Calculated properties

compound	symmetry	system	functional	remark	result
Ru-Al compound RuAl	Pm-3m	In on the Ru site	r2SCAN	not checked against measurements	formation energy above that of the most favorable In site, at the Ru-rich extreme where the formation energy of a native defect falls to zero 0.79 eV; formation energy above that of the most favorable In site, at the Al-rich extreme where the formation energy of a native defect falls to zero 0.00 eV; relative formation energy of In (most stable site = 0) at chemical potentials midway between the two limits 0.00 eV
CoSi	P213	In on Co's site	RPBE	not checked against measurements; may not be converged with the cell's size	formation energy above that of the most favorable In site, at the Co-rich extreme where the formation energy of a native defect falls to zero 3.73 eV; formation energy above that of the most favorable In site, at the Si-rich extreme where the formation energy of a native defect falls to zero 0.28 eV; relative formation energy of In (most stable site = 0) at chemical potentials midway between the two limits 2.00 eV